DFT results

1. MoS2, N migration by the vacancy mechanism, bulk 2H, on S's site, paired with a vacancy of S, charge +1: RPA+ on r2SCAN's orbitals (remark: In r2SCAN, at the highest saddle, a mostly empty level lies below the host's valence edge, so the defect may not quite hold this charge there; r2SCAN's gap at that k-point is only 0.43 eV in one structure, and the RPA is unsure at small gaps; this method missed its lab check) migration barrier in the (0 0 1) plane 3.14 eV
2. InGaAs2, Sn migration by the interstitial mechanism, ordered zinc-blende, charge +2: RPA+ on r2SCAN's orbitals (remark: In r2SCAN a form with the displaced host atom further from the guest, or the host further rearranged, lies up to 0.1 eV below the lowest compact form) migration barrier in the (0 0 1) plane 0.84 eV
3. ZnSe (F-43m, no. 216), interstitial Mn (Mn_i) diffusion, zinc-blende, charge state +1, unpaired electrons: 4: r²SCAN three-dimensional migration energy 0.37 eV
4. SiC, Va_C-mediated O_C diffusion, 4H, charge state 0: r²SCAN (remark: this method missed its lab check) migration barrier in the (0 0 1) plane 3.25 eV
5. BN, interstitial Cl (Cl_i) diffusion, zinc-blende, charge state +1: RPA+ on HSE06's orbitals (remark: this method missed its lab check) three-dimensional diffusion barrier 2.71 eV
6. Sc2O3, interstitial Ni (Ni_i) diffusion, bixbyite, charge state +2, unpaired electrons: 2: HSE06 (remark: this method missed its lab check) three-dimensional diffusion barrier 1.89 eV
7. MgO, interstitial Cl (Cl_i) diffusion, rock-salt, charge state +1: RPA+ on HSE06's orbitals (remark: this method missed its lab check) three-dimensional diffusion barrier 2.36 eV
8. zinc-blende boron arsenide, vacancy-mediated Zn diffusion on the B sublattice, q = -4: HSE06 (remark: The guest and the vacancy have formal charges of one sign, so they may repel, and be kept together only by the definition; In r2SCAN a form with the empty site further from the guest, or the host further rearranged, lies up to 0.2 eV below the lowest compact form; The r2SCAN search in 216 sites also met a path whose top is at only about 3.1 eV; this method missed its lab check) three-dimensional diffusion barrier 3.98 eV
9. GaN, Va_Ga-mediated Ti_Ga diffusion, wurtzite, charge state -2: r²SCAN (remark: this method missed its lab check) migration barrier in the (0 0 1) plane 2.31 eV
10. ZrO2 (P42/nmc), F migration by the vacancy mechanism, tetragonal, on O's site, paired with a vacancy of O, charge +1: r²SCAN (remark: At the highest saddle the closed shell isn't the lowest electronic state) migration barrier in the (0 0 1) plane 1.78 eV, highest TS energy among impurity hops 1.78 eV, 3D migration energy Em (upper bound) 2.17 eV
11. GeO2, interstitial B (B_i) diffusion, α-quartz, charge state +1: RPA+ on r2SCAN's orbitals (remark: this method missed its lab check) three-dimensional diffusion barrier 2.94 eV
12. SrTiO3, O vacancy (Va_O) diffusion, tetragonal, charge state +2: HSE06 (remark: not checked against measurements) single-hop diffusion barrier at the shortest hop distance of 2.77 Å 0.45 eV
13. Y3GaO6 (Cmc21, no. 36), Y vacancy (Va_Y) diffusion, ion charge: 3, path: the easiest: r2SCAN on a learned potential's paths Em 1.84 eV
14. HfO2, Va_O-mediated N_O diffusion, polar orthorhombic, charge state -1: RPA+ on r2SCAN's orbitals (remark: The program warned of excitonic_instability at the lowest form or on the highest hop, so an electronic state may not be the lowest; At the highest saddle the closed shell isn't the lowest electronic state; If the spin changes on the way, to 2 unpaired electrons, the barrier in HSE06 could be as low as 3.03 eV; r2SCAN's gap at that k-point is only 0.30 eV in one structure, and the RPA is unsure at small gaps; this method missed its lab check) Em along [0 0 1] 2.92 eV
15. La3AgGeS7 (P63, no. 173), interstitial Ag (Ag_i) diffusion, ion charge: 1, path: the easiest: r2SCAN on a learned potential's paths Em 0.30 eV
16. SnO2, interstitial Ar (Ar_i) diffusion, rutile, charge state 0: RPA+ on r2SCAN's orbitals (remark: this method missed its lab check) Em along [0 0 1] 0.21 eV